SrNiSi (strontium nickel silicide) (Pnma) | r²SCAN | Bader partial charge averaged over Sr sites 1.37 e | Bader partial charge averaged over Ni sites -0.80 e | Bader partial charge averaged over Si sites -0.57 e
SrPd5Te2 (Immm) | r²SCAN | Bader partial charge averaged over Sr sites 1.46 e | Bader partial charge averaged over Pd sites -0.28 e | Bader partial charge averaged over Te sites -0.03 e
La6CoPd3 intermetallic (P2_1/c) | r²SCAN | Bader partial charge averaged over La sites 1.14 e | Bader partial charge averaged over Co sites -1.64 e | Bader partial charge averaged over Pd sites -1.73 e
MgHfZr4 (P21/m) | r²SCAN | Bader partial charge averaged over Mg sites 1.32 e | Bader partial charge averaged over Hf sites -0.91 e | Bader partial charge averaged over Zr sites -0.10 e
C14H12N2O4 (P-1) | r²SCAN+rVV10 | Bader partial charge averaged over C sites 0.39 e | Bader partial charge averaged over H sites 0.17 e | Bader partial charge averaged over O sites -1.24 e | Bader partial charge averaged over N sites -1.28 e
KMgSb (potassium magnesium antimonide) (P4/nmm) | r²SCAN+rVV10 | Bader partial charge averaged over K sites 0.75 e | Bader partial charge averaged over Mg sites 1.54 e | Bader partial charge averaged over Sb sites -2.29 e
La14YSn intermetallic (P4/mmm) | r²SCAN | Bader partial charge averaged over La sites 0.10 e | Bader partial charge averaged over Y sites 0.35 e | Bader partial charge averaged over Sn sites -1.79 e
Ca5Nb4O15 (calcium niobium oxide) (P-3m1) | r²SCAN | Bader partial charge averaged over Ca sites 1.65 e | Bader partial charge averaged over Nb sites 2.85 e | Bader partial charge averaged over O sites -1.31 e
TaPd2Pt8 intermetallic (C2/m) | r²SCAN | Bader partial charge averaged over Ta sites 1.92 e | Bader partial charge averaged over Pd sites 0.10 e | Bader partial charge averaged over Pt sites -0.26 e
B1 Ge1 Zr3 (Cmcm) | r²SCAN | Bader partial charge averaged over Zr sites 1.34 e | Bader partial charge averaged over Ge sites -1.85 e | Bader partial charge averaged over B sites -2.19 e
Ca16Mg12Pd intermetallic (Cm) | r²SCAN | Bader partial charge averaged over Ca sites 1.11 e | Bader partial charge averaged over Mg sites -1.21 e | Bader partial charge averaged over Pd sites -3.21 e
ScMgPd4Ga2 intermetallic (R-3m) | r²SCAN | Bader partial charge averaged over Sc sites 1.63 e | Bader partial charge averaged over Mg sites 1.61 e | Bader partial charge averaged over Pd sites -0.94 e | Bader partial charge averaged over Ga sites 0.26 e
ordered Sc3SbTe0.5Se1.5 (C2/m) | r²SCAN | Bader partial charge averaged over Sc sites 1.57 e | Bader partial charge averaged over Sb sites -1.65 e | Bader partial charge averaged over Te sites -1.35 e | Bader partial charge averaged over Se sites -1.59 e
C16H12BrClO2S (P-1) | r²SCAN+rVV10 | Bader partial charge averaged over C sites 0.03 e | Bader partial charge averaged over H sites 0.07 e | Bader partial charge averaged over O sites -1.24 e | Bader partial charge averaged over S sites 1.41 e | Bader partial charge averaged over Br sites -0.08 e | Bader partial charge averaged over Cl sites -0.26 e
LaRuIrGe2 (I-4m2) | r²SCAN | Bader partial charge averaged over La sites 1.61 e | Bader partial charge averaged over Ru sites -0.48 e | Bader partial charge averaged over Ir sites -1.03 e | Bader partial charge averaged over Ge sites -0.05 e
La3Fe3Ga intermetallic (Cmcm) | r²SCAN | Bader partial charge averaged over La sites 1.06 e | Bader partial charge averaged over Fe sites -0.75 e | Bader partial charge averaged over Ga sites -0.94 e